[r2SCANh] CuV2O6 in P21/c: ΔE_f = -2.1 eV/atom
[PBEsol] Sr2AlRhO6 in Fm-3m, (110) surface: surface energy γ = 1.4 J/m²
[r²SCAN] Nb4Zr in I4/m: magnetic moment = 0.0 μ_B/atom
[r²SCAN] MnS (manganous sulfide) in P6_3/mmc, (11-20) surface plane: ionisation energy = 5.5 eV
[r²SCAN] RhPdMn2Te2 in P-4m2: ΔE_f = -0.5 eV/atom
[r²SCAN] BaNa4Cs in F-43m: current spin polarization (I_maj − I_min)/(I_maj + I_min) = 0.00 %, minimum directional plasma frequency = 1.70 eV, ω_p (maximum over directions) = 1.70 eV, resistivity–mean free path product = 61.0 10⁻¹⁶ Ω m², best-axis resistivity scaling figure of merit ρ_0 × λ = 61.0 10⁻¹⁶ Ω m², ρλ figure of merit along the least favorable axis = 61.0 10⁻¹⁶ Ω m²
[r²SCAN] RuTiO4 in P2_1/c: ΔE_f = -2.2 eV/atom
[the Bethe-Salpeter equation for an X-ray absorption spectrum (on r2SCAN's bands)] COS (carbonyl sulphide) in R3m: O K-edge XANES first-peak cross section (BSE) = 6.04 Mb
[r²SCAN] Zn2SiO4 (zinc orthosilicate) in Pmn2_1: optical permittivity ε_opt = 2.98, wavenumber of the lowest optical phonon at the Γ point = 90 cm⁻¹, frequency of the highest optical mode at the Γ point (LO–TO splitting included) = 1024 cm⁻¹, mean wavenumber of the polar vibrational modes = 273 cm⁻¹
[r²SCAN] Cu2DyP2 in P-3m1: hyperbolic window width ΔE = 0.00 eV, C*_ab = 1, L* value = 62, colour coordinate a* = -1, CIELAB yellow-blue coordinate b* = 1, lowest plasma energy ħω_p over all polarisations = 4.83 eV
[r²SCAN] HgCdSbP3 in P41: ΔE_f = 0.0 eV/atom
[r²SCAN] GaFe6Te6 in Fmmm: cell volume per atom = 28 Å3/atom
[PBEsol] Y5Co2Bi in I4/mcm: ΔE_f = -0.4 eV/atom
[r²SCAN] α-SnSe in Pnma, (111) surface: surface energy γ = 0.3 J/m²
[r2SCAN+rVV10] Cu2BaO4 in Cmmm: ΔE_f = -1.5 eV/atom
[r²SCAN] half-Heusler RhThSb, temperature: 300: max. principal κ_L (300 K, BTE, r2SCAN) = 3.80 W m⁻¹ K⁻¹, average LTC at 300 K excluding isotope scattering, from r2SCAN Boltzmann transport calculations = 3.81 W m⁻¹ K⁻¹, r2SCAN BTE 4ph share of heat-carrying phonon scattering at T = 300 K = 13.6 %, phonon MFP at 50% of cumulative κ_L at 300 K from the Boltzmann transport equation with r2SCAN = 17.7 nm, lattice thermal conductivity κ_a at 300 K from r2SCAN BTE calculations = 3.80 W m⁻¹ K⁻¹, component of the lattice thermal conductivity tensor along b at 300 K (DFT-r2SCAN, BTE) = 3.80 W m⁻¹ K⁻¹
[r2SCAN+DMFT at 600 K with no U on the anions, paramagnetic, from the conductivity under 0.5 eV] Ti2MgN3 in C2/m, double counting: following, bands: r2scan, kelvin: 600, wavelength: 633: DMFT plasma frequency from the optical conductivity below 0.5 eV = 4.31 eV
[Boltzmann equation in PET-MAD, on a structure that the potential relaxed and DFT didn't] Cs4CdBi2 in R-3m, temperature: 300: off-diagonal share of the lattice thermal conductivity at 300 K in an MLIP-based BTE calculation = 22.50 %, relative contribution of four-phonon processes to the scattering of heat-carrying modes at 300 K, from the Boltzmann transport equation with a machine-learned potential = 38.5 %, phonon MFP at 50% of cumulative κ_L at 300 K from the Boltzmann transport equation with an MLIP = 5.2 nm, κ_ph(300 K) along a from Boltzmann transport with a machine-learned force field = 0.26 W m⁻¹ K⁻¹, phononic thermal conductivity κ_ph parallel to the crystallographic b axis at 300 K from the BTE with a machine learning potential (MLP) = 0.26 W m⁻¹ K⁻¹, c-axis lattice thermal conductivity at 300 K from the Boltzmann transport equation with a machine-learned potential = 0.22 W m⁻¹ K⁻¹
[r²SCAN] KGe2AsTe in P4_2: incompressibility = 31 GPa
[r2SCAN+rVV10] GaInMgTe2Se2 in C2: ΔE_f = -0.7 eV/atom
[perturbation theory (r2SCAN)] GeSiBr in P-3m1, temperature: 300, bands: hse06, carriers: electrons, doping: 19: optical dielectric constant (AMSET input) = 7.3
[r²SCAN] MnCrV2Si(20-25) slab in R3m (remark: may be polar): surface energy γ = 2.4 J/m²
[r²SCAN] CoFe5B2 in Pmmm: ΔE_f = -0.2 eV/atom
[r²SCAN] Re4Os4Ge3Si10 in C2/c: magnetic moment = 0.0 μ_B/atom